Task: estimate the r²SCAN result for Ga4O3 (Pnnm).
Answer: formation energy -1.3 eV/atom

Q: What does r²SCAN give for CuGa3O6 (P2_1/c)?
A: The formation energy is -1.7 eV/atom.

Task: estimate the r²SCAN result for Zn2BeO3 (P2_1/c).
Answer: formation energy -2.0 eV/atom

Q: What does r²SCAN give for B (C2/m) (treated as non-magnetic)?
A: The formation energy is 0.1 eV/atom.
Measurements on B (amorphous) find a formation enthalpy of 0.9 kcal/mol (298.15 K, relative to beta crystalline boron).

Task: estimate the r²SCAN result for ZrVP (P-62m).
Answer: formation energy -1.2 eV/atom

Task: estimate the HSE06+D3 result for MgGeO2(OH)2 (P2_1).
Answer: formation energy -1.8 eV/atom

Task: estimate the r²SCAN+U result for YNiNbO5 (P2_1/c).
Answer: formation energy -2.8 eV/atom

Task: estimate the r²SCAN+rVV10 result for ScInSb2 (P3m1).
Answer: formation energy -0.4 eV/atom

Q: What does r²SCAN give for AuGa3O6 (P2/m)?
A: The formation energy is -1.6 eV/atom.

Q: What does r²SCAN give for CuV2Se4 (Fd-3m)?
A: The formation energy is -0.8 eV/atom.

Task: estimate the r²SCAN result for Sc7Nb2B6O6 (P-3m1).
Answer: formation energy -2.2 eV/atom

Q: What does r²SCAN give for RbAgSnBi2 (P3m1)?
A: The formation energy is -0.1 eV/atom.

Task: estimate the r²SCAN+rVV10 result for MgNiFeSnSe4 (Pmmm).
Answer: formation energy -0.6 eV/atom

Task: estimate the r²SCAN+rVV10 result for MnPdSb6 (C2/m).
Answer: formation energy -0.2 eV/atom

Task: estimate the r²SCAN result for La2NbAg (Fm-3m).
Answer: formation energy 0.2 eV/atom

Q: What does r²SCAN+rVV10 give for InMoO4(O2) (P2_1/c)?
A: The formation energy is -1.6 eV/atom.

Task: estimate the r²SCAN result for TaSn (P-3m1).
Answer: formation energy 0.0 eV/atom

Task: estimate the r²SCAN result for Na12Co5Sn31 (C2).
Answer: formation energy 0.0 eV/atom

Q: What does r²SCAN+rVV10 give for YAl3Se6 (P2_1/m)?
A: The formation energy is -1.3 eV/atom.

Task: estimate the r²SCAN+rVV10 result for layered perovskite Sr2MoO4 (I4/mmm).
Answer: formation energy -2.8 eV/atom

Task: estimate the r²SCAN+U result for Ti8O13 (R-3).
Answer: formation energy -3.2 eV/atom

Q: What does r²SCAN give for Sr2MgMn2As2O2 (I4/mmm)?
A: The formation energy is -1.9 eV/atom.

Q: What does r²SCAN give for GaO (P2_1/c) (treated as non-magnetic)?
A: The formation energy is -1.7 eV/atom.

Q: What does HSEsol give for Li3In3Sn5 (P-43m)?
A: The formation energy is -0.2 eV/atom.